DFT results

| Formula | Symmetry | Case | Functional | Remark | Result |
|---|---|---|---|---|---|
| PtAuAl4 | P4/mmm | - | PBEsol + spin-orbit coupling | - | vF,rms 0.97 ×10⁶ m/s; Allen–Dynes logarithmically averaged phonon energy 17 meV; λ-weighted rms phonon frequency √⟨ω²⟩ 25 meV; λ⟨ω²⟩ 240 meV²; phonon energy at 50% of the integrated e-ph coupling strength λ 26 meV; ħω_max 44 meV |
| CsKYb2P2 | P4mm | - | r²SCAN+rVV10 | without LO-TO splitting | highest phonon wavenumber at q = 0 (without LO–TO splitting) 217 1/cm |
| Ag2AlF5 | Immm | at 300 K | DFT (r2SCAN) | - | median vg of heat-carrying phonons along the direction of lowest κ 1.4 km/s; median relaxation time of heat-carrying phonons along the lowest-κ direction 2.4 ps |
| tetragonal spinel manganese orthotitanate | - | - | r²SCAN+U | - | rms displacement of Mn along c at 298 K 0.085 angstrom; rms vibrational amplitude of manganese in a direction perpendicular to c at 298 K 0.081 angstrom; rms displacement of Ti along c at 298 K 0.074 angstrom; rms vibrational amplitude of titanium in a direction perpendicular to c at 298 K 0.073 angstrom; rms displacement of O along c at 298 K 0.081 angstrom; rms vibrational amplitude of oxygen in a direction perpendicular to c at 298 K 0.079 angstrom |